According to MS2, Al10NbTi2W3 (space group P4mm) (-1.5% biaxial strain in the (110) plane) has an average DOS within approximately ±0.4 eV of the Fermi level of 0.469 states/eV per atom.

According to GGA-PBE, Be12Ti (space group I4/mmm) (+0.75% biaxial strain in the (100) plane) has an average DOS within approximately ±0.4 eV of the Fermi level of 0.222 states/eV per atom and a mean in-plane stress σ∥ (positive = tensile) of 2.529 GPa.